Crystal, Space group, Case, experiment, Theory, Remark, Result
C26H20N2O4Se4, C2/c, in the unit cell of C26H20N2O4S4, -, SCAN+rVV10, -, calculated direct band gap 1.259 eV
InGa6As5Bi2, Imm2, biaxially strained by +0.75% in the (001) plane, -, PBEsol, -, volume 26.0 Å^3/atom
Ta4Nb3W, P4/mmm, [100] axis strained uniaxially by -1.6%, -, r2SCAN, -, calculated VBM–CBM gap 0.00 eV
LaYbH2O4, Pm, -, -, r²SCAN+rVV10, 4f levels left out, calculated direct band gap 4.374 eV
C4H8N10O8, P-1, -, -, r²SCAN+rVV10, -, calculated direct band gap 2.904 eV
MnAl2TiO6, R3, biaxially strained by +0.5% in the (0001) plane, -, HSE06, not the ground state, maximum atom-resolved spin moment 4.319 μB; E_strained − E_unstrained 0.751 meV per atom; half-trace of the in-plane stress tensor (compression negative) 2.519 GPa
TiMnTe4, P-3m1, biaxially strained by +1.5% in the (0001) plane, -, vdW-DF-cx, -, magnetic moment per atom 0.48 Bohr magnetons per atom
GeBiSbTe4, -, 2D form, -, SCAN+rVV10, -, calculated VBM–CBM gap 0.40 eV
ZrFe2Pd9, P4/mmm, -, -, TASK, -, magnetic moment per atom 0.75 Bohr magnetons per atom
Cs3Au2I, P4/mmm, -, -, MACE-MPA-0+D3(BJ) (machine-learned potential), -, formation enthalpy -0.77 eV per atom
arsenious sulfide (As2S3), R-3c, -, "As2S3 (orpiment, P21/c): density 3.48 g/cm³ (specific gravity)", PBEsol, -, mass density 3.789 g/cm^3; mean NN distance 2.445 Å; lattice parameter along the a axis 6.542 Å; lattice parameter c 17.45 Å; average of the 6 shortest interatomic distances from the As site 2.576 Å
KBaSb, P-62m, -, -, PBEsol, -, formation enthalpy -0.76 eV per atom
AuBiO2, P6_3/mmc, -, -, HSE06, -, strong-absorption onset (α = 10 μm⁻¹) 3.235 eV; optical reflectivity at a wavelength of 589 nm 17.48 %; refractive index n (λ = 589 nm) 2.437; absorption index k at 589 nm 0.000
Co4AsP3Se4, Cm, -, -, HSE06, doubtful, calculated VBM–CBM gap 0.54 eV
Sc2In2N3F3, C2, -, -, r2SCAN, -, volume 13.6 Å^3/atom
K3Ba6SbP2O3, C2/m, -, -, LDA, doubtful: it includes the strain energy of another functional's geometry, formation enthalpy -1.69 eV per atom